First-principles data

| compound | case | functional | remark | result |
|---|---|---|---|---|
| reaction Ni(tmeda)Cl2* → Ni(tmeda)Cl* + Cl* on Al-terminated NiAl(100) | tmeda: tetramethylethylenediamine | optB88-vdW//rev-vdW-DF2 | this method puts whole depositions too far uphill | ΔE$_{r}$ (each adsorbed species calculated separately) -0.30 eV |
| the reaction CH3CNHCH2* → CH3CNHCH* + H* on Co/Si-terminated CoSi2(110) | - | optB88-vdW//rev-vdW-DF2 | not checked against measurements | ΔE$_{r}$ (each adsorbed species calculated separately) 0.25 eV |
| glassy SiO_x at x = 1.75 (Si$_{40}$O$_{70}$ structural model) | reaction Si-O + HCl → Si-Cl + H-O of one molecule with one Si-O bond, at one 1.64 Å bond picked for a low product, with the attacked Si bonded to 3 O and 1 Si, and the leaving O to 2 Si at an angle of 139° to the bond | rev-vdW-DF2 on r2SCAN+rVV10 geometries | the same calculation in r2SCAN+rVV10 missed its lab check on reaction energies; the glass is a bond-switching model | energy change on reaction, starting from the free gas and the gas-free glass (negative when favoured) -0.16 eV |
| otherwise H-covered Al0.5Ga0.5N(0001) | reaction CH3* + H* → CH4(g) (recombinative desorption) at two neighbouring top atoms (Ga-CH3 and Ga-H), H on three top atoms in four, 1.02 nm² cell | HSE06-D3(BJ)//r2SCAN+rVV10 | not checked against measurements; one random arrangement of the alloy | energy of the separated products relative to the initial state 2.28 eV; reaction energy to the bound products, pre-desorption 2.05 eV; desorption energy E$_{des}$ of the gaseous product 0.22 eV |
| OH/NH-terminated β-Si$_{3}$N$_{4}$(0001) (6.0 OH/nm², 6.0 NH/nm²) | etch step (*N)2Si(OH)2 + H2O(g) → (*N)Si(OH)3 + *NH (H2O breaking the Si-N back bond; once the site has reacted with 1 H2O; the site also has a dative bond to *NH2), supercell cross-section 1.50 nm² | r2SCAN+rVV10 | not checked against measurements; includes the relief of any strain from the step before; other bonds change too; the surface is metastable, as it has a lower form | reaction energy ΔE$_{r}$ (product relative to isolated reactants) -1.75 eV |
| CH$_{3}$CHCH$_{2}$(ads) → CH$_{2}$CHCH$_{2}$(ads) + H(ads) on Si-terminated PtSi(011), axes b < a < c, at an Si precoverage of 15.8 nm⁻² | cell cross-section 1.58 nm^2 | rev-vdW-DF2 | not checked against measurements; the surface itself rearranges; the layer rearranges into a lower form than its reference; an adsorbed state may be short-lived; the search may have missed a lower arrangement of the layer | ΔE$_{r}$ (each adsorbed species calculated separately) 0.09 eV |
| AlH(CH$_{3}$)$_{2}$* → Al(CH$_{3}$)$_{2}$* + H* on the Al-terminated Ni$_{2}$Al$_{3}$(10-11) surface | - | rev-vdW-DF2 | this method puts whole depositions too far uphill | ΔE$_{r}$ (each adsorbed species calculated separately) 0.05 eV |
| RuAl(110) with 6.0 chlorine atoms per square nanometre on the terrace | etch step *RuCl3 + *Cl → RuCl4(g) (the Ru is an adatom, and takes Cl from the terrace), 1.00 nm^2 surface supercell | RPBE//r2SCAN+rVV10 | not checked against measurements; a structure isn't fully relaxed; its electronic state is in doubt; r2SCAN+rVV10's magnetism here may be an artefact; the open-shell product is less sure | ΔE to the separated products 2.45 eV; desorption energy (E$_{des}$) of the gas-phase product 2.09 eV |
| Ge(111) with one H bonded to every outermost Ge atom | etch step (*Ge)SiHCl2 + H(g) → *Ge• + SiH2Cl2(g) (H• breaking the last Si-Ge back bond, from the Si side), 1.25 nm^2 surface supercell | rev-vdW-DF2//r2SCAN+rVV10 | not checked against measurements; its electronic state is in doubt | reaction energy from the separated reactants to the separated products -1.54 eV; reaction energy from the separated reactants to the adsorbed products, before desorption -1.77 eV; desorption energy (E$_{des}$) of the gas-phase product 0.23 eV |
| amorphous SrTiO3 | reaction Sr-O + HCl → Sr-Cl + H-O of one molecule with one Sr-O bond, at one 2.48 Å bond picked for a low transition state, with the attacked Sr bonded to 7 O, and the leaving O to 1 Ti and 3 Sr at angles of 96°, 98° and 156° to the bond | PBE0-D3(BJ) on r2SCAN+rVV10 geometries | the same calculation in r2SCAN+rVV10 missed its lab check on reaction energies; a learned potential made the glass; other bonds change too; the search is unsure in glasses with a metal; the molecule falls apart with no barrier; the attacked bond doesn't fully break | energy change on reaction, starting from the free gas and the gas-free glass (negative when favoured) -1.97 eV |
| surface reaction N$_{2}$O_ads → N$_{2}$_ads + O_ads on Ir(111) with 7.8 × 10¹⁴ cm⁻² of preadsorbed CO | cell cross-section 1.03 nm^2 | r2SCAN+rVV10//rev-vdW-DF2 | not checked against measurements; the layer rearranges into a higher form than its reference, and a lower one may exist | ΔE$_{r}$ (each adsorbed species calculated separately) -2.18 eV |
| reaction (MeCp)* → cyclo[C(CH3)CHCCHCH]* + H* on Al-terminated D023-ZrAl3(110) | - | rev-vdW-DF2 | not checked against measurements | ΔE$_{r}$ (each adsorbed species calculated separately) 0.31 eV |
| CH$_{3}$CCH* → CH$_{3}$CC* + H* on W(110) | - | RPBE//rev-vdW-DF2 | not checked against measurements | ΔE$_{r}$ (each adsorbed species calculated separately) -0.02 eV |
| vitreous Nb$_{2}$O$_{5}$ | reaction Nb-O + HBr → Nb-Br + H-O of one molecule with one Nb-O bond, single site chosen for a low-energy product: bond length 2.15 Å, Nb under attack bound to 6 O, departing O bound to 3 Nb with angles of 100° and 103° to that bond | rev-vdW-DF2 on r2SCAN+rVV10 geometries | the same calculation in r2SCAN+rVV10 missed its lab check on reaction energies; a learned potential made the glass; other bonds change too; the search is unsure in glasses with a metal; the molecule splits at another bond first; the attacked bond doesn't fully break | energy change on reaction, starting from the free gas and the gas-free glass (negative when favoured) -0.55 eV |
| Si(110) with H termination away from the reaction site | reaction F* + H* → HF(g) (recombinative desorption) at two top atoms that face each other across a trough (Si-F and Si-H), periodic surface cell, 1.25 nm² | HSE06-D3(BJ)//r2SCAN+rVV10 with a CCSD(T) cluster correction | not checked against measurements | reaction energy ΔE before by-product desorption, products adsorbed 3.42 eV |
| Ta(NH)I$_{3}$* + H* → Ta(NH)I$_{2}$* + HI* on the N-terminated ε-TaN(10-11) surface | - | r2SCAN+rVV10//rev-vdW-DF2 | this method puts whole depositions too far uphill; a pose with a barely broken bond is lower | ΔE$_{r}$ (each adsorbed species calculated separately) 0.60 eV |
| SiO$_{2}$ (amorphous, OH surface density 4.1/nm²) | etch step (*O)SiF3 + HCl(g) + NH3(g) → *OH + NH3(g) + SiClF3(g) (HCl breaking the last Si-O back bond, with NH3 as the proton's relay; once the site has reacted with 2 HF), scission of the 1.60 Å bond at the Si with starting bonds Si-F 1.56, 1.57, 1.57 Å and Si-O 1.60 Å, in-plane cell area 1.45 nm² | HSE06-D3(BJ)//r2SCAN+rVV10 | not checked against measurements; one patch of a glass that a learned potential made; one site of one small amorphous model; the surface is metastable, as it has a lower form | reaction energy from separated reactants to separated products 0.33 eV |
| transformation of surface-bound Hf(NH$_{2}$)Cl$_{4}$ into surface-bound Hf(HCl)(NH)Cl$_{3}$ on the hafnium/nitrogen-terminated (100) face of HfN | - | rev-vdW-DF2 | this method puts whole depositions too far uphill | ΔE$_{r}$ (each adsorbed species calculated separately) 1.79 eV |
| SiH$_{2}$Cl$_{2}$* → SiH$_{2}$Cl* + Cl* on CsCl-type RuSi(110), Ru/Si termination, 3.1 PF$_{3}$ per nm² precoverage | cell cross-section 0.97 nm^2 | RPBE//rev-vdW-DF2 | not checked against measurements; it may split as it lands | ΔE$_{r}$ (each adsorbed species calculated separately) 0.20 eV |
| the reaction AlH(CH3)I* → AlH(CH3)* + I* on Al/Cu-terminated θ-CuAl2(101) | - | RPBE//rev-vdW-DF2 | this method puts whole depositions too far uphill | ΔE$_{r}$ (each adsorbed species calculated separately) -0.14 eV |
| HI* → H* + I* on Si-terminated NbSi$_{2}$(10-12) with 9.8 Si/nm² preadsorbed | cell cross-section 1.53 nm^2 | RPBE//rev-vdW-DF2 | not checked against measurements; an adsorbed state may be short-lived | ΔE$_{r}$ (each adsorbed species calculated separately) -1.47 eV |
| adsorbed P(CH$_{3}$)$_{2}$ splitting into adsorbed PCH$_{3}$ and CH$_{3}$ on the η2-CuAl(001) slab (Al/Cu-terminated, axes b < c < a) | - | rev-vdW-DF2 | not checked against measurements | ΔE$_{r}$ (each adsorbed species calculated separately) -0.13 eV |
| vitreous As$_{2}$Se$_{3}$ | reaction Se-Se + HF → Se-F + H-Se of one molecule with one Se-Se bond, minimum over the sampled bonds of this type | PBE0-D3(BJ) on r2SCAN+rVV10 geometries | the same calculation in r2SCAN+rVV10 missed its lab check on reaction energies; a learned potential made the glass; the attacked bond doesn't fully break | energy change on reaction, starting from the free gas and the gas-free glass (negative when favoured) 1.31 eV |
| dissociation of SiH$_{2}$CH$_{3}$* into SiHCH$_{3}$* and H* on the Si-terminated HfSi(210) surface (lattice parameters b < c < a) | - | r2SCAN+rVV10//rev-vdW-DF2 | not checked against measurements | ΔE$_{r}$ (each adsorbed species calculated separately) 0.17 eV |
| the reaction CHOH* → COH* + H* on Mo/Si-terminated tetragonal MoSi2(110) | - | r2SCAN+rVV10//rev-vdW-DF2 | not checked against measurements | ΔE$_{r}$ (each adsorbed species calculated separately) -0.34 eV |
| Rh(111) clean surface | reaction WCl4* → WCl3* + Cl* (further dissociation; following WCl5 → WCl4* + Cl*; the grafted W is bonded to four Rh of the surface), periodic surface cell, 0.99 nm² | RPBE//r2SCAN+rVV10 | not checked against measurements; its electronic state is in doubt; other bonds change too; r2SCAN+rVV10's magnetism here may be an artefact | reaction energy (negative = exothermic) -0.01 eV |
| the reaction Si3H8* → SiH3SiHSiH3* + H* on Si-terminated NiSi2(111) precovered with 15.6 Ni per nm² | 1.15 nm² cell | r2SCAN+rVV10//rev-vdW-DF2 | not checked against measurements; an adsorbate has partly split; it may split as it lands; the surface itself rearranges; an adsorbed state may be short-lived | ΔE$_{r}$ (each adsorbed species calculated separately) 0.14 eV |
| formation of SiHCl$_{2}$* and H* from SiH$_{2}$Cl$_{2}$* on the Ni/Si-terminated NiSi(111) slab with CO preadsorbed at a surface density of 8.6 nm⁻² | cell cross-section 1.16 nm^2 | optB88-vdW//rev-vdW-DF2 | not checked against measurements; the surface itself rearranges; the layer rearranges into a higher form than its reference, and a lower one may exist | ΔE$_{r}$ (each adsorbed species calculated separately) -0.08 eV |
| Al(111) clean surface | reaction SiH3* → SiH2* + H* (further dissociation; following SiH4 → SiH3* + H*; the grafted Si is bonded to one Al of the surface), periodic surface cell, 1.10 nm² | rev-vdW-DF2//r2SCAN+rVV10 | not checked against measurements; other bonds change too | reaction energy (negative = exothermic) 0.05 eV |
| the reaction Ru(CH2CHCHCH2)(PhEt)* → Ru(cyclo[C(CHCH3)CHCHCHCHCH])(CH2CHCHCH2)* + H* on Ru(0001) | PhEt: ethylbenzene | rev-vdW-DF2 | this method puts whole depositions too far uphill; a bond is so stretched that an adsorbate may be little more than its pieces; an adsorbate's ring lies on the surface, and has nearly left its metal | ΔE$_{r}$ (each adsorbed species calculated separately) -1.08 eV |
| HCOOH* → HCOO* + H* on acac-precovered Mo(321) (1.8 acac/nm²) | 1.67 nm² cell, acac: acetylacetonate | r2SCAN+rVV10//rev-vdW-DF2 | not checked against measurements; the layer has a lower arrangement that the search missed | ΔE$_{r}$ (each adsorbed species calculated separately) -1.80 eV |
| vitreous La$_{2}$Hf$_{2}$O$_{7}$ | reaction Hf-O + H2O → Hf-OH + H-O of one molecule with one Hf-O bond, minimum over the sampled bonds of this type | PBE0-D3(BJ) on r2SCAN+rVV10 geometries | the same calculation in r2SCAN+rVV10 missed its lab check on reaction energies; a learned potential made the glass; the search is unsure in glasses with a metal; may be too high, as the bonds picked for it gave no value; the attacked bond doesn't fully break; the energy may include a settling of the glass | energy change on reaction, starting from the free gas and the gas-free glass (negative when favoured) -0.57 eV |